When the dissociation of adsorbed MoO(OH)I2 into adsorbed MoO2I2 and H on Mo(111) is calculated with harmonic transition-state theory on RPBE//rev-vdW-DF2 (remark: the barrier may be far too high, as the path may not begin at the reactant's lowest pose), the log₁₀ of the forward rate constant k_f (s⁻¹) at 200 °C is -3.9, the log₁₀ of the forward rate constant k_f (s⁻¹) at 300 °C is -1.0 and the log₁₀ of the forward rate constant k_f (s⁻¹) at 400 °C is 1.0. We ran harmonic transition-state theory on rev-vdW-DF2 on the reaction Ru(C6H6)(chd)* + O* → Ru(cyclo[CH2CHCHCHCHCH])(C6H6)* + OH* on Ru(0001) (chd: 1,3-cyclohexadiene) (remark: this method missed its lab check on barriers) and found that its log10 of the forward rate constant in s⁻¹ at 200 °C, per site at unit coverages is -7.7, its log10 of the forward rate constant in s⁻¹ at 300 °C, per site at unit coverages is -4.1, its log10 of the forward rate constant in s⁻¹ at 400 °C, per site at unit coverages is -1.5 and its log10(k_rev/s⁻¹) at 300 °C, per site at unit coverages is -20.3. When the reaction MoF6* + SiH3* → MoF5* + SiH3F* on Si-terminated hexagonal MoSi2(10-11) is calculated with harmonic transition-state theory on rev-vdW-DF2 (remark: this method missed its lab check on barriers; the surface itself rearranges; only an estimate, as no saddle converged; further bonds break past the saddle), the log10 of the forward rate constant in s⁻¹ at 200 °C, per site at unit coverages is -5.9, the log10 of the forward rate constant in s⁻¹ at 300 °C, per site at unit coverages is -2.7, the log10 of the forward rate constant in s⁻¹ at 400 °C, per site at unit coverages is -0.4 and the log10(k_rev/s⁻¹) at 300 °C, per site at unit coverages is -4.7. We ran harmonic transition-state theory on RPBE//rev-vdW-DF2 on the reaction CHNH* → CNH* + H* on Ni/Si-terminated NiSi(111) and found that its log₁₀ of the forward rate constant k_f (s⁻¹) at 200 °C is -1.7, its log₁₀ of the forward rate constant k_f (s⁻¹) at 300 °C is 1.0, its log₁₀ of the forward rate constant k_f (s⁻¹) at 400 °C is 2.9 and its log10(k_rev/s⁻¹) at 300 °C, per site at unit coverages is 2.6.